unsupported orthorhombic TiO2(100) film (α-PbO2 type, Pbcn, 10 cation layers), indexed with a = 4.5 Å, b = 5.5 Å, c = 4.9 Å, no adsorbates by r²SCAN+rVV10 (remark: not checked against measurements; the k-mesh can miss a band edge) => bulk-referenced electron affinity (average of the two surfaces) 5.10 eV
the reaction SiCl2F2* → SiCl2F* + F* on Si-terminated NiSi2(111) by rev-vdW-DF2 (remark: this method missed its lab check; DFT didn't follow the whole path) => forward barrier E_a,fwd, referenced to the adsorbed reactant 0.92 eV, transition-state level on the energy profile, with the gas-phase reactant as zero 0.60 eV
amorphous InGaZnO4, Ga atom (bonded to 4 O; 3.63 Å from the defect) at interstitial H (charge -1; as a hydroxyl; nearest metals Zn at 2.3 Å, In at 2.4 Å, Zn at 2.4 Å, Zn at 2.5 Å and Zn at 2.8 Å) by r2SCAN (remark: such values missed their lab check; a learned potential made the glass; it may ionize in a larger cell; metals trap two of the electrons, and in HSE06 such forms are almost never as stable as charge +1; includes a lasting rearrangement of the glass) => C_Q(⁷¹Ga) -11.0 MHz, η (EFG) 0.56
CO(a) → C(a) + O(a) step on an Al3Ti(110) slab with Al termination by rev-vdW-DF2 (remark: this method missed its lab check) => forward barrier E_a,fwd, referenced to the adsorbed reactant 0.69 eV, transition-state level on the energy profile, with the gas-phase reactant as zero -0.58 eV
Mn at the Mo/α-Al2O3 coincidence phase boundary, (110) plane of Mo against the Al-terminated (0001) plane of α-Al2O3, substituting for Mo 0.4 Å from the interface plane, towards the Al2O3, one solute atom per 0.77 nm², matched at 11:4 surface cells, rotated by 7.1°, Al2O3 strained by 2.4% and -3.9% by r2SCAN (remark: not checked against measurements; an idealized interface, with no sites tried inside the Al2O3; the cell's two interfaces act on each other across the thin layer) => energy of the segregated solute minus that of the solute on a substitutional site in bulk Mo -0.74 eV
H-transfer step from adsorbed CH3C(O)CC(CH2)O to the Mo(110) surface, CH3C(O)CC(CH2)O* → CH3C(O)CC(CH)O* + H* by harmonic transition-state theory on rev-vdW-DF2 (remark: this method missed its lab check on barriers) => log10 of the rate constant of the forward reaction in s⁻¹ at 200 °C 5.2, log10 of the rate constant of the forward reaction in s⁻¹ at 300 °C 6.5, log10 of the rate constant of the forward reaction in s⁻¹ at 400 °C 7.4, log10 of the reverse rate constant in s⁻¹ at 300 °C, per site at unit coverages 3.7
4H-SiC, gallium-for-silicon substitution (Ga_{Si}), 4H polytype, charge 0, spin 1/2, on the hexagonal site of Si, about C1 symmetry, nucleus: C with 3 Si at 1.85 to 1.87 Å and 1 Ga at 2.01 Å, 3.26 Å from the atom with the most spin by r²SCAN on HSE06 geometries (remark: in a test radical the isotropic part was over 25% off the all-electron value) => isotropic ¹³C hyperfine coupling constant 13.5 MHz, anisotropic ¹³C HFC A_aniso (A∥ = A_iso + 2A_aniso) 10.1 MHz
pseudomorphic Os on Fe(100), 1 monolayer by r²SCAN+rVV10 => work function Φ 5.05 eV, nearest-neighbor distance from the first layer to substrate Fe 2.47 angstrom, net Bader charge per atom of the first layer -0.38 e, absolute Hirshfeld spin moment per atom of the top layer 0.31 μB, ε_d − E_F (top layer) -1.49 eV
free-standing (010) slab of polar orthorhombic (Pca21) HfO2 with 4 cation layers, polar axis along c, clean surfaces by HSE06 on r²SCAN+rVV10 geometries (remark: this method missed its lab check; it may have no barrier to the lower form; only metastable; the k-mesh can miss a band edge) => ionization energy from the bulk VBM averaged over both surfaces 8.60 eV
W(110)/Cu(111) (bcc/fcc) contact with an interlayer of 7 Cl atoms per nm², sequence from the lowest layer up, 14:18 near-coincidence of surface cells, strains within 1.3%, 6° rotation between one crystal's close-packed rows and the next's by LAK + Landauer transport (remark: the same calculation in r2SCAN missed its lab check on sharp joins of pure metals; an idealized interface) => RA 3.39 fΩ m², ⟨R⟩ for electrons impinging from the bottom W lead 68.7 %, average electron reflection coefficient, incident from the top Cu 80.3 %, area-normalized Landauer conductance 0.2195 ×10¹⁵ S/m²
splitting of chemisorbed Co(NO) into a cobalt adatom and adsorbed NO on Co(0001) by rev-vdW-DF2 (remark: this method missed its lab check; a ligand is bound by another atom than usual) => forward barrier E_a,fwd, referenced to the adsorbed reactant 0.21 eV
B1-phase ZnO with In occupying 4.17% of the cation sites and 2.08% of the cation sites vacant for charge compensation, zero stress, one Zn45In2O48 special quasirandom structure (SQS) by HSE06 on r²SCAN+rVV10 geometries (remark: not checked against measurements) => valence band edge relative to the wurtzite VBM, with levels aligned at the anions -0.11 eV, CBM offset from the wurtzite phase with alignment at the anions 0.24 eV
the aqueous cleavage of the Si-C bond of Si(CH2SiH3)F2-CH2SiH3 (a cluster model of SiC or SiCO) by acid hydrolysis with H3O⁺, 3 further explicit waters, etchant at 1 mol/L, direct path with no adduct by ωB97M-V/SMD//B3LYP-D4 (remark: this method missed its lab check; probably too high, as the hydronium must stay beside the bond) => ΔE‡_elec(gas) contribution to ΔG‡ (25 °C) 125.4 kJ mol⁻¹, implicit solvation term in ΔG‡ (25 °C) 9.0 kJ mol⁻¹, contribution of the zero-point energy change to the free energy of activation at 25 °C 4.5 kJ mol⁻¹, thermal enthalpy contribution to the Gibbs free energy of activation at 25 °C 2.5 kJ mol⁻¹, −TΔS contribution to ΔG‡ at 25 °C 50.2 kJ mol⁻¹
hydrogenated amorphous silicon carbonitride (a-SiCN:H, 21 at.% H, Si46N32C26H28 cell), one CO2 molecule, in the ring of 10 Si, 6 C and 4 N atoms forming one cell's bottleneck, centered 1.66 Å from the closest atom of the undeformed glass, with a closest contact of 2.18 Å between O and H by r²SCAN+rVV10 (remark: the glass is a bond-switching model; for the intact gas, which may also react with the glass) => hop distance over the barrier 2.8 angstrom, maximum host-atom displacement between the endpoints of the migration step 0.4 angstrom, barrier height of that single hop above the higher of its two minima, at coarser numerical settings 0.29 eV, diffusion barrier of that individual hop from its more stable site, with coarser settings 0.73 eV
GaAs (F-43m) with Cd on 1.56% of the Ga sites (3.4×10²⁰ cm⁻³), periodic array of neutral dopants, at the undoped r2SCAN lattice, no spin-orbit coupling by r2SCAN (remark: not checked against measurements) => E_VBM − E_F (pristine host, rigid bands, equal hole concentration) 0.143 eV, D(E_F) for rigid bands of the pure host at matched hole density 3.7e+21 per eV per cm³
Zr2InN MAX phase by r2SCAN => cell length a 3.292 angstrom, lattice parameter c 14.903 angstrom [measured: a = 3.27, c = 14.83 Å (MAX phase)]
Si(111), with one H on each top Si atom, etch step H2O2(g) → H2O (near the surface, with no covalent bond to it) + O (on a further Si and a further H), with the surface's Si-H parted (the first reaction of H2O2 near the Si-Si back bond of (*Si)Si(OH)3; once the site has reacted with 2 H2O), 1.15 nm² cell by r²SCAN+rVV10 (remark: its k-points omit Γ, so the gap may be too wide) => E_HOMO (slab, before reaction, vs. vacuum) -4.87 eV, LUMO level of the slab before the etch step (E_vac = 0) -3.36 eV
aqueous-phase scission of the germanium–tin bond in GeH2(OH)-SnH3 (a molecular model for GeSn) by HF, with 3 extra explicit water molecules and 1 M etchant, via an associative route by LC-ωPBE-D3(BJ)/SMD//B3LYP-D4 (remark: this method missed its lab check) => G(reactant complex) − G(separated reactants) at 25 °C 14.9 kJ mol⁻¹, G(TS1) − ΣG(isolated reactants) at 25 °C (Ge–F bond formation and 4 H transfers) 63.2 kJ mol⁻¹, ΔG for forming the first intermediate, an adduct, from the separate reactants at 25 °C 12.1 kJ mol⁻¹, ΔG(TS2, Ge–Sn cleavage + H transfer) vs. separated reactants at 25 °C 122.0 kJ mol⁻¹, Gibbs free energy of the second intermediate (bond cleaved, new group on the central atom) relative to the separated reactants at 25 °C 125.3 kJ mol⁻¹, G_rel of the 3rd TS (H transfer, T = 25 °C, zero at separated reactants) 124.5 kJ mol⁻¹
O2 on Pt(111) by detailed balance with unit sticking on optB88-vdW//rev-vdW-DF2 (remark: the same calculation in rev-vdW-DF2 missed its lab check on binding energies) => log10 of the desorption rate constant in s⁻¹ at 200 °C 8.3, log10 of the desorption rate constant in s⁻¹ at 300 °C 9.8, log10 of the desorption rate constant in s⁻¹ at 400 °C 10.7
gas-phase reaction MoOF4 + Si(OH)(OSiH3)3 → Mo(OSi(OSiH3)3)(OH)F4, second reactant: a molecular model of a lone silanol; surface modeled: silica by ωB97X-D3(BJ) => ΔS of reaction at 1 bar and 298 K -202.8 J/(mol K), zero-point vibrational energy contribution to the heat of reaction 6.7 kJ mol⁻¹
ZrO2:(Lu,Nb) in the polar Pca2₁ phase, on 3.12% and 3.12% of cation sites respectively, zero stress, one Zr30LuNbO64 special quasirandom structure (SQS) by HSE06 (remark: not checked against measurements) => average high-frequency dielectric constant ε_∞ 4.70
uncovered (0001) face of ruthenium, surface Ru atom (bonded to 9 Ru, and to C of the adsorbate; 0.1 Å above the adsorbate-free surface's top heavy atom; one of 2 alike) beside intact adsorbed benzotriazole, θ = 0.99 nm⁻² by PBEsol ΔSCF on r²SCAN+rVV10 geometries (remark: its lab check passed, but had no case like this) => Ru 3d5/2 core-level binding energy relative to E_F (calibrated against one experimental peak) 279.61 eV, ΔBE(Ru 3d5/2) vs. the substrate peak -0.38 eV
Au (Fm-3m), substrate-free layer, 4.05 nm thick, parallel to the (111) plane, thickness of 17 atomic planes by r2SCAN (remark: this method missed its lab check on elements' work functions) => work function 5.17 eV
gaseous tetraisopropoxotitanium (Ti(OiPr)4), Ti atom (bonded to 4 O), one molecule in free space by HSE06 ΔSCF on r²SCAN+rVV10 geometries (remark: less sure for a transition metal in a compound) => ΔBE(Ti 2p3/2) vs. gas-phase TiCl4 (reference Ti bonded to 4 Cl) -2.48 eV